First-principles data

formula  symmetry  system  functional  remark  result
ordered Ba$_{0.5}$Ca$_{0.5}$ZrO$_3$  P4/mmm, No. 123  -  SCAN  -  energy of formation -3.59 eV per atom
TiSiC$_2$  P3m1, No. 156  -  SevenNet-l3i5 (machine-learned potential)  -  lowest optical phonon at the zone centre (negative if imaginary) 65.83 cm⁻¹
TmN  Fm$\bar{3}$m, No. 225  applied [001]–[110] shear of +1.2%  PBE  -  density of states within about 0.2 eV of the Fermi level 3.506 states/eV per atom; mean Fermi velocity 0.724 10⁵ m/s; spin polarisation near the Fermi level -92.94 %; largest spin moment on one atom 1.715 μB; energy relative to the unstrained cell 0.744 meV/atom; shear stress 1.341 GPa
BiSbSTe$_2$  -  free-standing 2D crystal  LDA  doubtful  electron affinity 4.21 eV
CsCl-type CoSi  Pm$\bar{3}$m, No. 221  -  r2SCAN  -  net moment 0.45 μB per atom
Ba$_3$ZrTi$_2$O$_9$  P4mm, No. 99  -3.6% equibiaxial strain in (001)  rigid-ion Morse (force field)  doubtful  volume 13.0 Å³ per atom
ordered Ge$_{0.5}$Sn$_{0.5}$S$_{1.5}$Se$_{0.5}$  P3m1, No. 156  -  PBE+D3(BJ)  -  energy of formation -0.37 eV per atom
CuSnO$_2$  P4/nmm, No. 129  -  HSEsol  -  calculated band gap 0.00 eV
MgSnO3  Pm-3m  -  SCAN  -  volume 12.6 Å³ per atom
LaIrSi$_3$  I4mm, No. 107  -  PW91  -  density of states within about 0.2 eV of the Fermi level 0.332 states/eV per atom
Ge$_2$Sb$_2$S$_5$  Cm, No. 8  -0.8% uniaxial deformation along [001]  PET-OMAD-S (machine-learned potential)  -  volume 22.4 Å³ per atom
Ti3VO8  P-4m2  -  PBEsol  -  net moment 0.08 μB per atom
Li$_6$LaYP$_4$  P2/m, No. 10  -  SevenNet-0+D3(BJ) (machine-learned potential)  -  volume 16.1 Å³ per atom
Si$_3$C  R3m, No. 160  -  LDA  -  volume 14.0 Å³ per atom
Sb$_2$S$_3$  P$\bar{3}$m1, No. 164  -  PBE+D3(BJ)  -  shear modulus (Hill average) 18.88 GPa; Young's modulus (Hill average) 48.47 GPa; elastic constant C11 91.07 GPa; elastic constant C12 31.44 GPa; elastic constant C13 19.15 GPa
La$_2$Mn$_2$O$_3$Se$_2$  I4/mmm, No. 139  ferromagnetically ordered  revTPSS  -  net moment 1.10 μB per atom